DFT results

Formula	Space group	Method	Result
Cs₂CaMgP₂	P-4m2	r2SCAN+rVV10	closest Ca–P contact distance 2.78 angstrom; closest Mg–P contact distance 2.78 angstrom; closest Cs–P contact distance 3.73 angstrom
Ti6NbIn5	Cmmm	DFT (r2SCAN)	closest Ti–Nb contact distance 2.86 angstrom; closest Ti–In contact distance 2.88 angstrom; d_NN(In–In) 3.01 angstrom
Y2Pt4Zn3Ga	P-4m2	DFT (r2SCAN)	closest Pt–Zn contact distance 2.45 angstrom; closest Pt–Ga contact distance 2.54 angstrom; closest Y–Zn contact distance 3.11 angstrom
Ba2CdGe2O7	P-421m	DFT (r2SCAN)	closest Ge–O contact distance 1.72 angstrom; closest Cd–O contact distance 2.16 angstrom; closest Ba–O contact distance 2.74 angstrom
Zr4InN2	Cmcm	DFT (r2SCAN)	closest Zr–N contact distance 2.27 angstrom; closest Zr–In contact distance 2.85 angstrom
CaIr₂Ga₉	P6/mmm	DFT (r2SCAN)	closest Ir–Ga contact distance 2.35 angstrom; closest Ca–Ga contact distance 3.40 angstrom
La₈Ru₃Ir	Cm	DFT (r2SCAN)	closest La–Ru contact distance 2.47 angstrom; closest La–Ir contact distance 2.78 angstrom
Ti5Ta2Nb	Fmm2	DFT (r2SCAN)	closest Ti–Nb contact distance 2.79 angstrom; closest Ti–Ta contact distance 2.79 angstrom; d_NN(Ti–Ti) 2.80 angstrom
La₅Sc₄Au₄	I4/m	DFT (r2SCAN)	closest Sc–Au contact distance 2.76 angstrom; closest La–Au contact distance 3.20 angstrom
Sr₅Ag₂Au	I4/mcm	DFT (r2SCAN)	d_NN(Ag–Ag) 2.78 angstrom; closest Sr–Ag contact distance 3.31 angstrom; closest Sr–Au contact distance 3.49 angstrom
CeNi₂Ge₂	I4/mmm	DFT (r2SCAN)	closest Ni–Ge contact distance 2.36 angstrom; closest Ce–Ni contact distance 3.19 angstrom
Ba₂Mg₁₂Al₅	R-3m	DFT (r2SCAN)	d_NN(Al–Al) 2.72 angstrom; closest Mg–Al contact distance 2.93 angstrom; closest Ba–Al contact distance 3.52 angstrom
SrAgBrCl₂	P2₁/m	r2SCAN+rVV10	closest Ag–Cl contact distance 2.51 angstrom; closest Ag–Br contact distance 2.70 angstrom; closest Sr–Cl contact distance 2.88 angstrom
C₇H₆BFO₂	P-1	r2SCAN+rVV10	closest H–O contact distance 0.98 angstrom; closest C–H contact distance 1.08 angstrom; closest B–O contact distance 1.35 angstrom; closest C–F contact distance 1.35 angstrom; d_NN(C–C) 1.38 angstrom
Pd3Au2Sb2	C2/m	DFT (r2SCAN)	closest Pd–Sb contact distance 2.68 angstrom; closest Pd–Au contact distance 2.84 angstrom
CoPd₂Al₂	Cmmm	DFT (r2SCAN)	closest Co–Al contact distance 2.47 angstrom; closest Pd–Al contact distance 2.54 angstrom
ScHfRh₂	P4/mmm	DFT (r2SCAN)	closest Hf–Rh contact distance 2.78 angstrom; closest Sc–Rh contact distance 2.83 angstrom
YScP₂	R-3m	DFT (r2SCAN)	closest Sc–P contact distance 2.70 angstrom; closest Y–P contact distance 2.81 angstrom
C4H14N2O11S2U	C2/c	r2SCAN+rVV10	closest H–O contact distance 0.98 angstrom; closest N–H contact distance 1.03 angstrom; closest H–C contact distance 1.09 angstrom; closest O–S contact distance 1.45 angstrom; closest U–O contact distance 1.79 angstrom
Pd₆PtCu	P4/mmm	DFT (r2SCAN)	closest Pd–Cu contact distance 2.71 angstrom; d_NN(Pd–Pd) 2.71 angstrom; closest Pd–Pt contact distance 2.74 angstrom
Hf₂Cr₃Al	R-3m	DFT (r2SCAN)	d_NN(Cr–Cr) 2.60 angstrom; closest Cr–Al contact distance 2.63 angstrom; closest Hf–Cr contact distance 3.03 angstrom
CuHf4N3	R-3m	DFT (r2SCAN)	closest Hf–N contact distance 2.23 angstrom; closest Cu–Hf contact distance 2.75 angstrom
FrLuZnTe₃	Cmcm	r2SCAN+rVV10	closest Zn–Te contact distance 2.63 angstrom; closest Lu–Te contact distance 3.03 angstrom; closest Fr–Te contact distance 3.88 angstrom
Ti₃Pd₂Si₃	Cmcm	DFT (r2SCAN)	d_NN(Si–Si) 2.28 angstrom; closest Pd–Si contact distance 2.36 angstrom; closest Ti–Si contact distance 2.61 angstrom
K₅(CN₂)₃	Im-3m	DFT (r2SCAN)	closest C–N contact distance 1.23 angstrom; closest K–N contact distance 2.75 angstrom
Ca₃TaNb₂N₆	C2/m	DFT (r2SCAN)	closest Ta–N contact distance 2.16 angstrom; closest Nb–N contact distance 2.19 angstrom; closest Ca–N contact distance 2.41 angstrom
C₁₃H₁₃ClN₄O	P-1	r2SCAN+rVV10	closest H–N contact distance 1.01 angstrom; closest C–H contact distance 1.08 angstrom; closest C–O contact distance 1.22 angstrom; closest C–N contact distance 1.31 angstrom; d_NN(C–C) 1.39 angstrom; closest C–Cl contact distance 1.74 angstrom
Ca₆Rh₂Pd	Immm	DFT (r2SCAN)	d_NN(Rh–Rh) 2.62 angstrom; closest Ca–Rh contact distance 2.84 angstrom; closest Rh–Pd contact distance 2.99 angstrom; closest Ca–Pd contact distance 3.15 angstrom
Pb₂BiF₁₁	Ibam	DFT (r2SCAN)	closest Pb–F contact distance 2.10 angstrom; closest Bi–F contact distance 2.34 angstrom
Cs₂NaHgF₆	Fm-3m	DFT (r2SCAN)	closest Hg–F contact distance 2.19 angstrom; closest Na–F contact distance 2.30 angstrom; closest Cs–F contact distance 3.17 angstrom
Na₂CeMnSe₄	P2/m	DFT (r2SCAN)	closest Mn–Se contact distance 2.76 angstrom; closest Ce–Se contact distance 2.82 angstrom; closest Na–Se contact distance 2.97 angstrom
Ni2In9	P2/m	DFT (r2SCAN)	closest Ni–In contact distance 2.62 angstrom; d_NN(In–In) 3.02 angstrom